DFT results

Compound & Space group & Case & Method & DOS near E$_{F}$ (about ±0.4 eV) [states/eV per atom] \\
\hline
LaTi$_{2}$Rh$_{2}$ & I4/mmm, tetragonal & Ba atom occupying a La lattice site (BaLa), 1 of 5 replaced & DFT-r2SCAN & 0.890 \\